Simulation summary

Si on Hf's site next to a vacancy of Hf in HfSiO4 (space group I41/amd) was studied in HSE06 (remark: Si_Hf–v_Hf(-4) may not be converged), where its (4-/2-) transition level above the valence band equals 1.90 eV and its (4-/2-) transition level below the conduction band equals 5.34 eV.
Within r²SCAN with HSE06 band edges, nitrogen-site phosphorus in β-tricalcium dinitride is found to have a (0/+) donor level above the valence band of 0.22 eV and a (0/+) donor level below the conduction band of 1.49 eV.
Ge on As's site in K3Ag3As2 (space group R-3m) was studied in r²SCAN+rVV10 with HSE06 band edges, where its (0/+) donor level above the valence band equals 0.17 eV, its (0/+) donor level below the conduction band equals 1.47 eV, its (-/0) acceptor level above the valence band equals 0.78 eV and its (-/0) acceptor level below the conduction band equals 0.85 eV.
Within HSE06, a gallium interstitial in Sc3Ga5O12 (space group Ia-3d, no. 230) is found to have a (+/3+) transition level above the valence band of 3.99 eV and a (+/3+) transition level below the conduction band of 1.46 eV.
Ga on Sn's site next to a vacancy of O in alpha-SnO (space group P4/nmm) was studied in r2SCAN, where its (-/+) transition level above the valence band equals 0.31 eV.
Within HSE06, P on F's site in SrZnPF (space group P4/nmm) is found to have a (0/2+) transition level above the valence band of 0.52 eV and a (0/2+) transition level below the conduction band of 1.19 eV.
A phosphorus interstitial in Sr3Ga2P4 (space group C2/c, no. 15) was studied in HSE06, where its (0/+) donor level above the valence band equals 0.56 eV, its (0/+) donor level below the conduction band equals 1.22 eV, its (-/0) acceptor level above the valence band equals 0.69 eV and its (-/0) acceptor level below the conduction band equals 1.08 eV.
A nitrogen interstitial in YSi3N5 (space group P212121, no. 19) was studied in r²SCAN with HSE06 band edges, where its (0/+) donor level above the valence band equals 2.23 eV, its (0/+) donor level below the conduction band equals 2.92 eV, its (-/0) acceptor level above the valence band equals 2.42 eV, its (-/0) acceptor level below the conduction band equals 2.73 eV, its (3-/-) transition level above the valence band equals 2.98 eV and its (3-/-) transition level below the conduction band equals 2.16 eV.
Within HSE06, an interstitial fluorine atom adjacent to hafnium-site titanium in monoclinic hafnium(IV) oxide (remark: the host may rearrange around Ti_Hf–F_i(0); Ti_Hf–F_i can rearrange into a lower defect) is found to have a (-/0) acceptor level above the valence band of 1.32 eV and a (-/0) acceptor level below the conduction band of 4.37 eV.
Within r²SCAN with HSE06 band edges, oxygen-site chlorine in Ruddlesden-Popper distrontium titanate (space group I4/mmm, no. 139) (on the 4e position, fractional coordinates 0, 0, 0.16) is found to have a (0/+) donor level above the valence band of 3.52 eV and a (0/+) donor level below the conduction band of 0.00 eV.
Within HSE06, oxygen-site nitrogen in RbSmO2 (space group R-3m, no. 166) (remark: 4f levels left out) is found to have a (-/0) acceptor level above the valence band of 2.36 eV and a (-/0) acceptor level below the conduction band of 2.58 eV.
A selenium-site vacancy in MgHgSe2 (space group P-4m2, no. 115) was studied in HSE06, where its (0/2+) transition level above the valence band equals 1.11 eV and its (0/2+) transition level below the conduction band equals 0.41 eV.